Computed values

reaction Mo((CH3)3CN)2* + O* → Mo(CH3C(CH2)(CH3)N)((CH3)3CN)* + OH* on Mo(321)
functional: rev-vdW-DF2
remark: this method puts whole depositions too far uphill
reaction energy relative to isolated adsorbed species, without coadsorbate interactions: -0.23 eV

reaction CF3C(O)2CHC(CF3)O* → hfac* + O* on Ru(0001), hfac: hexafluoroacetylacetonate
functional: rev-vdW-DF2
remark: not checked against measurements
reaction energy relative to isolated adsorbed species, without coadsorbate interactions: -1.22 eV